Calculated properties

r2SCAN+rVV10 gives the band of the O-H stretch of hydrogen-bonded OH bonded to Si (the lower in wavenumber of 2 such; 2 modes per cell) at the reacting site after the step O-H* + Si(nPr)(OMe)3 → O-Si(OMe)3* + C3H8 on SiO2 (amorphous, surface OH: 4.1 nm⁻²) (in-plane cell area of 1.5 nm²) (remark: not checked against measurements; one small patch, and a learned potential made the glass; the product may have lower forms) an IR intensity per cell with the field normal to the surface of 140 km/mol.